r2SCAN+U predicts that a neutral O vacancy in Ni₅GeO₁₀B₂ (No. 26) has a change in net magnetic moment per vacancy of 0.00 Bohr magnetons.
r2SCAN gives a neutral Co vacancy in Heusler AlTiCo₂ a change in net magnetic moment per vacancy of 1.83 Bohr magnetons.